First-principles data

Formula & Symmetry & Case & measured & Functional & Remark & Result \\
\hline
germanium telluride & Pnma, #62 & (001) slab, 8.5 Å slab & bulk GeTe (R3m): optical gap = 0.8 eV (crystalline, approximate absorption edge, probably Burstein-shifted above the true gap) & DFT-PBE & - & calculated E$_{gap}$ 0.6 eV \\
K$_2$NaAlAs$_2$ & Ibam, #72 & (010) slab, 15.1 Å slab & - & DFT-r2SCAN & doubtful: it includes the strain energy of another functional's geometry & surface formation energy 0.2 J m⁻² \\
Hf$_2$ZrSe$_6$ & P$\bar{3}$1m, #162 & - & - & HSE06@PBE & - & calculated E$_g$^dir 2.065 eV \\
Sb8SeS11 & Pm & - & - & HSE06@PBE & - & calculated E$_{gap}$ 1.6 eV \\